{"formula": "sapphire (aluminium oxide)", "case": "defect pair of substitutional gallium on the aluminum site and the copper interstitial, defect charge 0, electron spin 1/2, point symmetry ~C3", "xc": "DD-PBE0 on HSE06 geometries", "remark": "this charge is never the stable one", "total spin population on the Al atoms [electrons]": 0.01, "total spin population on the Cu atoms [electrons]": 0.17, "total spin population on the Ga atoms [electrons]": 0.34, "total spin population on the O atoms [electrons]": 0.48}
{"formula": "wurtzite AlN", "sg": "P63mc", "case": "C on N's site next to Ga on Al's site, charge +1, spin 1, about C1 symmetry", "xc": "DD-PBE0 on HSE06 geometries", "total spin population on the Al atoms [electrons]": 0.18, "total spin population on the C atoms [electrons]": 1.22, "total spin population on the Ga atoms [electrons]": 0.02, "total spin population on the N atoms [electrons]": 0.58}
{"formula": "HZO", "sg": "Pc", "case": "defect pair of substitutional aluminum on the hafnium site and substitutional titanium on the hafnium site, polar o-phase, (001) planes stacked Hf/Zr/Hf/Zr, q = 0, spin state S = 1/2, local symmetry ~C1", "xc": "r²SCAN on HSE06 geometries", "remark": "a lower, rearranged state exists", "total spin population on the Al atoms [electrons]": -0.01, "total spin population on the Hf atoms [electrons]": 0.00, "total spin population on the O atoms [electrons]": 1.03, "total spin population on the Ti atoms [electrons]": -0.01, "total spin population on the Zr atoms [electrons]": -0.01}
{"formula": "monoclinic HfO2", "sg": "P21/c", "case": "Al on Hf's site next to W on Hf's site, charge -1, spin 1, about C1 symmetry", "xc": "PBEsol on HSE06 geometries", "total spin population on the Al atoms [electrons]": 0.01, "total spin population on the Hf atoms [electrons]": 0.11, "total spin population on the O atoms [electrons]": 0.50, "total spin population on the W atoms [electrons]": 1.38}